{"compound": "orthorhombic CaBe", "space_group": "Pmma, no. 51", "method": "DFT-LDA", "remark": "doubtful: it includes the strain energy of another functional's geometry", "mixing enthalpy (reference states: Be and Ca, both in space group P63/mmc) [meV atom⁻¹]": 360.1}